Simulation summary

harmonic transition-state theory on rev-vdW-DF2 predicts that the reaction Co(acac)3* → Co(CH3C(O)CHC(CH2)O)(acac)2* + H* on Si-terminated CoSi2(111) precovered with 6.1 H per nm² (1.49 nm² cell, acac: acetylacetonate) (remark: this method missed its lab check on clean surfaces' barriers; any barrier to entering the layer is left out; may be too fast, as any rise to the separated fragments isn't counted) has a log10 of the reactive uptake coefficient at 300 °C, excluding site blocking by the layer of -7.4.
harmonic transition-state theory on RPBE//rev-vdW-DF2 predicts that the reaction H2O* → OH* + H* on Ir(211) precovered with 1.6 acac per nm² (1.82 nm² cell, acac: acetylacetonate) (remark: the layer has a lower arrangement that the search missed; counts from the reactant's rearranged layer; the top may be too high, as its layer is in a higher form than the reactant's; the search may have missed a lower arrangement of the layer; any barrier to entering the layer is left out) has a log10 of the reactive uptake coefficient at 300 °C, excluding site blocking by the layer of -8.4.